Computed values

Formula	System	Functional	Remark	Result
free-standing Hf0.5Zr0.5O2 slab (parent phase: tetragonal P42/nmc, orientation: (112), cation layers: 8)	Miller indices referred to a 3.6 × 3.6 × 5.2 Å cell, alternating Hf and Zr planes, 3 O replaced by NH per 37 Å² cell on each surface	HSE06 on r²SCAN+rVV10 geometries	not checked against measurements; rough, as the bare film leaves this phase	energy of reaction of the bare film with NH3 to release H2O, per O replaced by NH (exothermic if negative) 0.952 eV
free-standing ZrO2 slab (parent phase: tetragonal P42/nmc, orientation: (001), cation layers: 2)	Miller indices referred to a 3.6 × 3.6 × 5.2 Å cell, 2 H2O adsorbed per 26 Å² surface cell on each side	r²SCAN on r²SCAN+rVV10 geometries	the same calculation in r2SCAN+rVV10 missed its lab check; the film left that phase as it relaxed, and what it became depends on the search	ΔE per adsorbed H2O with respect to the clean film (negative when adsorption is favored) -1.202 eV
free-standing HfO2 slab (parent phase: tetragonal P42/nmc, orientation: (110), cation layers: 4)	orientation given for a 3.6 × 3.6 × 5.2 Å bulk cell, top and bottom each with 2 × (O exchanged for 2 F) per 26 Å²	r²SCAN+rVV10	not checked against measurements; the film left that phase as it relaxed, and what it became depends on the search; the bare film was held to its symmetry	reaction energy relative to the bare film per O replaced by 2 F, consuming HF and releasing H2O (negative if favorable) -3.351 eV